| formula | symmetry | system | method | result |
|---|---|---|---|---|
| Ge3N8Si3 | C2, No. 5 | (001)-plane biaxial strain: +3% | DFT-PBE | CBM effective mass 0.33 m0 |
| O4TaTi | P-421m, No. 113 | - | DFT-HSE06 | calculated electronic band gap 1.71 eV |